Calculated properties

formula, space group, case, theory, remark, result
Ac2Cu2O2SeS, Imma, -, PBEsol, -, directional harmonic mean hole mass ⟨1/mh*⟩⁻¹ 0.592 m_0; mixing energy relative to AcCuOS and AcCuOSe in the P4/nmm structure -0.883 meV atom⁻¹
CuZrF6, C2/m, -, mBEEF, doubtful, directional harmonic mean hole mass ⟨1/mh*⟩⁻¹ 2.322 m_0
ScSe2, P-1, -, r2SCAN+D3(BJ), -, directional harmonic mean hole mass ⟨1/mh*⟩⁻¹ 0.405 m_0
In2Te5(II), C2/c, "sheet, 3 layers", vdW-DF-cx, -, directional harmonic mean hole mass ⟨1/mh*⟩⁻¹ 0.476 m_0
KNaPdS2, Cmc2_1, -, PBEsol, doubtful, directional harmonic mean hole mass ⟨1/mh*⟩⁻¹ 2.187 m_0
CaHgO2, P6_3/mmc, -, PBEsol, -, directional harmonic mean hole mass ⟨1/mh*⟩⁻¹ 1.171 m_0; GH 18.20 GPa; VRH-averaged elastic modulus E 50.51 GPa; C11 95.77 GPa; C12 38.60 GPa
ordered In0.5Ga0.5S0.25Se0.75, Pm, "atomically thin sheet, 1 ML", rev-vdW-DF2, doubtful, directional harmonic mean hole mass ⟨1/mh*⟩⁻¹ 3.258 m_0
chalcopyrite cadmium silicon arsenide, -, -, r2SCAN, -, directional harmonic mean hole mass ⟨1/mh*⟩⁻¹ 0.161 m_0; GH 34.83 GPa; VRH-averaged elastic modulus E 89.41 GPa; C11 105.5 GPa; C12 49.81 GPa; C13 55.23 GPa
Ba3Sr3BiSb2Cl3, Cm, -, LDA, -, directional harmonic mean hole mass ⟨1/mh*⟩⁻¹ 0.452 m_0
YZnPS, R-3m, "atomically thin sheet, layer count 2", rVV10, -, directional harmonic mean hole mass ⟨1/mh*⟩⁻¹ 0.220 m_0
Zr4O4Te3S, I4mm, -, rev-vdW-DF2, doubtful, directional harmonic mean hole mass ⟨1/mh*⟩⁻¹ 0.364 m_0
CaBi2O6, P-31m, -, LDA, doubtful, directional harmonic mean hole mass ⟨1/mh*⟩⁻¹ 3.173 m_0
Cs3H2F, I4/mmm, -, PBEsol, -, directional harmonic mean hole mass ⟨1/mh*⟩⁻¹ 0.803 m_0; GH 8.61 GPa; VRH-averaged elastic modulus E 21.43 GPa; C11 24.58 GPa; C12 12.29 GPa
GaAl2As3, Pmn2_1, -, TASK, -, directional harmonic mean hole mass ⟨1/mh*⟩⁻¹ 0.286 m_0
BaSbO3, R-3, -, r2SCAN, doubtful, directional harmonic mean hole mass ⟨1/mh*⟩⁻¹ 0.606 m_0
HgZn3SSe3, Cm, -, r2SCAN, -, directional harmonic mean hole mass ⟨1/mh*⟩⁻¹ 0.262 m_0